Simulation summary

Within MACE-MPA-0 (machine-learned potential), SbGaSO6 in P312, #149 is found to have a volume per atom of 11.1 Å³ per atom.
Cs2Na2HgAs2 in R-3m, #166 was studied in GW (G0W0@HSE06), where its calculated smallest direct gap equals 1.734 eV.
TaIr2B4 in Immm, #71 was studied in DFT (r2SCAN), where its minimum optical phonon frequency ω_min at the Γ point (imaginary modes negative) equals 64.95 1/cm.
Within DFT (r2SCAN), InGaAlSbP4 in Pm, #6 (remark: doubtful: the cell and its end members may not have kept one structure) is found to have a ΔH_mix relative to InGaAl2P4 (Amm2) and InGaSb2P4 (Amm2) of 58.01 meV atom⁻¹.